Calculated properties

| Crystal | Symmetry | Case | Theory | Minimum Cl-N distance [Å] | Minimum Cl-Ta distance [Å] | d(Cl–V_Ta) with the vacancy at the nearest ideal Ta site [Å] |
|---|---|---|---|---|---|---|
| TaN | #187 | chlorine trapped by the tantalum vacancy, Cl coordination: 6 N + 7 Ta | r²SCAN | 2.36 | 2.51 | 0.28 |